SevenNet-l3i5 (machine-learned potential) run on Fe7InC2 (Fm-3m) finished: Poisson's ratio (Hill) = 0.364, polycrystalline longitudinal sound velocity = 6.650 km/s, speed of sound (shear waves, polycrystal) = 3.077 km/s, θD^el = 462.5 K
PBEsol run on Ca3ZnN (Pm-3m) finished: Poisson's ratio (Hill) = 0.219, polycrystalline longitudinal sound velocity = 5.758 km/s, speed of sound (shear waves, polycrystal) = 3.453 km/s, θD^el = 403.1 K